r2SCAN+rVV10 run on clean (0001) facet of Ru, reaction benzotriazole → C6H4N3* + H* (by N-H scission), supercell area of 1.01 nm² finished: Bader charge of the reacting Ru atom at the transition state = 0.12 e, Bader charge of the reacting N atom at the transition state = -0.69 e, Bader charge of the reacting H atom at the transition state = 0.13 e